DFT results

Formula, Symmetry, Method, Remark, net magnetization [μ_B/atom]
ScZr7, Immm, r2SCAN, -, 0.00
Mg2Si2As3P, C2, r2SCAN, -, 0.00
ZnPaGe2, P4/mmm, r2SCAN, -, 0.00
InAgSc2, Fm-3m, r2SCAN, -, 0.00
RbMgCO3F, P-62m, r2SCAN, -, 0.00
HgAcCsTe3, Cmcm, r²SCAN+rVV10, -, 0.00
CdSbP, C2, HSE06+D3, -, 0.00
HgYCsTe3, Cmcm, r²SCAN+rVV10, -, 0.00
beta-Zn2BaAs2, I4/mmm, r2SCAN, -, 0.00
ZrTi2Al, Amm2, r2SCAN, -, 0.00
TlBO2, P4_1, r2SCAN, -, 0.00
Mg15Hf48FeN16, Fmm2, PBEsol, the magnetic order is undecided, 0.00